Formula	Case	Theory	Remark	Result
substitutional N on one Al site 1.1 Å below the Al-terminated Al3Ti(110) surface	N moves off-site on relaxation	rev-vdW-DF2	this method missed its lab check on pure metals; metastable, as a structure with a displaced host atom lies lower	energy change on replacing one aluminum atom with nitrogen drawn from gaseous NH3 less 3/2 H2, the removed atom going to solid aluminum 1.17 eV; E_segr from a like site at 4.0 Å depth to this site (negative if exothermic) 0.14 eV
In_Nb in Nb(110) (site depth 2.2 Å)	-	RPBE on rescaled rev-vdW-DF2 geometries	the same calculation in rev-vdW-DF2 missed its lab check on pure metals	energy change on replacing one niobium atom with indium drawn from gaseous InH3 less 3/2 H2, the removed atom going to solid niobium -1.28 eV; E_segr from a like site at 4.6 Å depth to this site (negative if exothermic) 0.49 eV
B_Rh in Rh(111) (site depth 2.2 Å)	B moves off-site on relaxation	r2SCAN+rVV10 on rescaled rev-vdW-DF2 geometries	the same calculation in rev-vdW-DF2 missed its lab check on pure metals; the slab may have a lower magnetic state	energy change on replacing one rhodium atom with boron drawn from gaseous BH3 less 3/2 H2, the removed atom going to solid rhodium -0.37 eV; E_segr from a like site at 4.3 Å depth to this site (negative if exothermic) -0.63 eV
In substituting for one Mo atom 4.0 Å beneath the stepped Mo(321) surface	-	RPBE on rescaled rev-vdW-DF2 geometries	the same calculation in rev-vdW-DF2 missed its lab check on pure metals	energy change on replacing one molybdenum atom with indium drawn from gaseous InH3 less 3/2 H2, the removed atom going to solid molybdenum -0.58 eV
θ-CuAl2(001) slab with one Ge atom substituted at the Cu site 1.0 Å below its Al-terminated surface	Ge moves off-site on relaxation	r2SCAN+rVV10 on rescaled rev-vdW-DF2 geometries	the same calculation in rev-vdW-DF2 missed its lab check on pure metals	substitution energy E_sub (Ge on the Cu site, elemental solid reference states) 0.60 eV; E_segr from a like site at 3.5 Å depth to this site (negative if exothermic) -0.84 eV
F substituting for one Co atom 4.0 Å beneath the (0001) surface of ferromagnetic Co	-	BEEF-vdW on rescaled rev-vdW-DF2 geometries	the same calculation in rev-vdW-DF2 missed its lab check on pure metals	formation energy of substitutional F on the Co site, with μ_F from gas-phase HF − ½ H2 and μ_Co from ferromagnetic bulk Co 3.16 eV
Si_Ru in Ru(10-10) (site depth 3.0 Å)	-	RPBE on rescaled rev-vdW-DF2 geometries	the same calculation in rev-vdW-DF2 missed its lab check on pure metals	substitution energy E_sub (Si on the Ru site, elemental solid reference states) -0.27 eV; E_segr from a like site at 4.6 Å depth to this site (negative if exothermic) 0.09 eV
amorphous WN with one W atom replaced by Y	averaged over the different sites	RPBE on r2SCAN geometries	not checked against measurements; a learned potential made the glass	substitution energy relative to bulk Y and bulk W -2.02 eV
one platinum atom incorporated substitutionally on the silicon sublattice of TiSi2 (C54 phase) 0.5 Å below the Si/Ti-terminated (131) surface	lattice parameters a < b < c	r2SCAN+rVV10 on rescaled rev-vdW-DF2 geometries	the same calculation in rev-vdW-DF2 missed its lab check on pure metals	substitution energy E_sub (Pt on the Si site, elemental solid reference states) -0.49 eV; E_segr from a like site at 4.6 Å depth to this site (negative if exothermic) -1.30 eV
single Br-for-Ir substitution 0.6 Å under the terminating Si plane of IrSi(011)	unit cell with b < a < c, Br leaves the site during geometry optimization	BEEF-vdW on rescaled rev-vdW-DF2 geometries	the same calculation in rev-vdW-DF2 missed its lab check on pure metals; metastable, as the impurity lies lower away from the site	Br-for-Ir substitutional energy with μ(Br) = E(HBr, gas) − ½E(H2, gas) and μ(Ir) = E(solid Ir) per atom 0.35 eV
single F-for-Ta substitution 4.2 Å under the terminating Si plane of TaSi2(10-12)	F moves off-site on relaxation	rev-vdW-DF2	this method missed its lab check on pure metals	F-for-Ta substitutional energy with μ(F) = E(HF, gas) − ½E(H2, gas) and μ(Ta) = E(solid Ta) per atom 4.19 eV
substitutional B on one Al site 5.3 Å below the Al-terminated Al3Ta(110) surface	-	BEEF-vdW on rescaled rev-vdW-DF2 geometries	the same calculation in rev-vdW-DF2 missed its lab check on pure metals	energy change on replacing one aluminum atom with boron drawn from gaseous BH3 less 3/2 H2, the removed atom going to solid aluminum 1.38 eV
Zn in place of one Si atom in the top plane of the Si-terminated MnP-type RhSi(011) surface	c > a > b cell setting	RPBE on rescaled rev-vdW-DF2 geometries	the same calculation in rev-vdW-DF2 missed its lab check on pure metals	substitution energy E_sub (Zn on the Si site, elemental solid reference states) 0.74 eV; E_segr from a like site at 4.2 Å depth to this site (negative if exothermic) -0.77 eV
Mg substituting for one Si atom in the outermost atomic layer of Si-terminated NbSi2(10-12)	-	RPBE on rescaled rev-vdW-DF2 geometries	the same calculation in rev-vdW-DF2 missed its lab check on pure metals	substitution energy E_sub (Mg on the Si site, elemental solid reference states) 1.08 eV; E_segr from a like site at 4.1 Å depth to this site (negative if exothermic) -0.54 eV
Cu in place of one Si atom in the top plane of the Mo/Si-terminated tetragonal MoSi2(110) surface	-	BEEF-vdW on rescaled rev-vdW-DF2 geometries	the same calculation in rev-vdW-DF2 missed its lab check on pure metals	substitution energy E_sub (Cu on the Si site, elemental solid reference states) 0.39 eV
Ru substituting for one Al atom in the top layer of Al/Sc-terminated Al3Sc(111)	Ru moves off-site on relaxation	RPBE on rescaled rev-vdW-DF2 geometries	the same calculation in rev-vdW-DF2 missed its lab check on pure metals	substitution energy E_sub (Ru on the Al site, elemental solid reference states) 0.13 eV; E_segr from a like site at 4.9 Å depth to this site (negative if exothermic) 0.31 eV
single P-for-Mo substitution 2.4 Å under the terminating Si plane of Mo3Si(110)	-	BEEF-vdW on rescaled rev-vdW-DF2 geometries	the same calculation in rev-vdW-DF2 missed its lab check on pure metals	energy change on replacing one molybdenum atom with phosphorus drawn from gaseous PH3 less 3/2 H2, the removed atom going to solid molybdenum 0.83 eV; E_segr from a like site at 4.1 Å depth to this site (negative if exothermic) -0.03 eV
Mo-substituted Cu(100) (one host atom replaced in the top layer)	-	rev-vdW-DF2	this method missed its lab check on pure metals; magnetic, but relaxed without spin	substitution energy E_sub (Mo on the Cu site, elemental solid reference states) 2.60 eV; E_segr from a like site at 5.4 Å depth to this site (negative if exothermic) 0.89 eV
Cu in place of one Si atom 4.5 Å below the Si-terminated CoSi2(111) surface	-	RPBE on rescaled rev-vdW-DF2 geometries	the same calculation in rev-vdW-DF2 missed its lab check on pure metals; the thin clean slab is slightly more stable with its upper planes slid	substitution energy E_sub (Cu on the Si site, elemental solid reference states) 1.21 eV; E_segr from a like site at 6.1 Å depth to this site (negative if exothermic) 0.00 eV
F in place of one W atom 2.2 Å below the W(110) surface	-	RPBE on rescaled rev-vdW-DF2 geometries	the same calculation in rev-vdW-DF2 missed its lab check on pure metals	F-for-W substitutional energy with μ(F) = E(HF, gas) − ½E(H2, gas) and μ(W) = E(solid W) per atom 4.52 eV; E_segr from a like site at 4.4 Å depth to this site (negative if exothermic) -0.52 eV
substitutional Zn on one Si site 3.1 Å below the Si-terminated PtSi(011) surface	c > a > b cell setting	BEEF-vdW on rescaled rev-vdW-DF2 geometries	the same calculation in rev-vdW-DF2 missed its lab check on pure metals	substitution energy E_sub (Zn on the Si site, elemental solid reference states) -0.08 eV; E_segr from a like site at 5.1 Å depth to this site (negative if exothermic) 0.06 eV
Ru_Pt in Pt(111) (site depth 2.3 Å)	-	BEEF-vdW on rescaled rev-vdW-DF2 geometries	the same calculation in rev-vdW-DF2 missed its lab check on pure metals	substitution energy E_sub (Ru on the Pt site, elemental solid reference states) 0.06 eV; E_segr from a like site at 4.6 Å depth to this site (negative if exothermic) 0.01 eV
substitutional Mg on one Si site 1.4 Å below the Si-terminated NiSi2(111) surface	-	r2SCAN+rVV10 on rescaled rev-vdW-DF2 geometries	the same calculation in rev-vdW-DF2 missed its lab check on pure metals	substitution energy E_sub (Mg on the Si site, elemental solid reference states) 0.38 eV; E_segr from a like site at 4.6 Å depth to this site (negative if exothermic) 0.71 eV
Sn_Ir in IrAl(110) (Al/Ir-terminated, site depth 0.3 Å)	-	rev-vdW-DF2	this method missed its lab check on pure metals	substitution energy E_sub (Sn from solid α-Sn, Ir to solid Ir) 0.64 eV; E_segr from a like site at 4.4 Å depth to this site (negative if exothermic) -3.33 eV
amorphous Ta2N with one Ta atom replaced by Ir	averaged over the different sites	PBEsol on r2SCAN geometries	not checked against measurements; a learned potential made the glass	substitution energy relative to bulk Ir and bulk Ta 1.43 eV
Ni_Co in CoAl(110) (Al/Co-terminated, site depth 0.2 Å)	-	RPBE on rescaled rev-vdW-DF2 geometries	the same calculation in rev-vdW-DF2 missed its lab check on pure metals	substitution energy (Ni taken from ferromagnetic solid Ni, Co returned to ferromagnetic solid Co) -0.51 eV; E_segr from a like site at 4.1 Å depth to this site (negative if exothermic) -0.46 eV
Hf-substituted Pd(100) (one host atom replaced in the top layer)	-	r2SCAN+rVV10 on rescaled rev-vdW-DF2 geometries	the same calculation in rev-vdW-DF2 missed its lab check on pure metals	substitution energy E_sub (Hf on the Pd site, elemental solid reference states) -3.46 eV; E_segr from a like site at 3.9 Å depth to this site (negative if exothermic) 0.85 eV
Ru_Ti in Ti5Si3(0001) (Si/Ti-terminated, site depth 3.8 Å)	-	RPBE on rescaled rev-vdW-DF2 geometries	the same calculation in rev-vdW-DF2 missed its lab check on pure metals	substitution energy E_sub (Ru on the Ti site, elemental solid reference states) -0.16 eV
Cu substituting for one Ni atom 5.2 Å beneath the (100) surface of ferromagnetic Ni	-	rev-vdW-DF2	this method missed its lab check on pure metals	substitution energy of Cu for Ni relative to solid Cu and ferromagnetic bulk Ni 0.15 eV
N_Si in NiSi(010) (Ni/Si-terminated, site depth 1.6 Å)	unit cell with b < a < c, N leaves the site during geometry optimization	BEEF-vdW on rescaled rev-vdW-DF2 geometries	the same calculation in rev-vdW-DF2 missed its lab check on pure metals; metastable, as a structure with a displaced host atom lies lower	energy change on replacing one silicon atom with nitrogen drawn from gaseous NH3 less 3/2 H2, the removed atom going to solid silicon 2.10 eV; E_segr from a like site at 5.0 Å depth to this site (negative if exothermic) -1.59 eV
Ag_Ru defect 4.2 Å beneath the CsCl-type RuSi(110) surface with mixed Ru/Si termination	-	RPBE on rescaled rev-vdW-DF2 geometries	the same calculation in rev-vdW-DF2 missed its lab check on pure metals; run without spin, though it may be magnetic	substitution energy E_sub (Ag on the Ru site, elemental solid reference states) 3.16 eV
Ag substituting for one Al atom in the outermost atomic layer of Al-terminated RuAl(100)	-	BEEF-vdW on rescaled rev-vdW-DF2 geometries	the same calculation in rev-vdW-DF2 missed its lab check on pure metals	substitution energy E_sub (Ag on the Al site, elemental solid reference states) 1.23 eV; E_segr from a like site at 5.8 Å depth to this site (negative if exothermic) -2.35 eV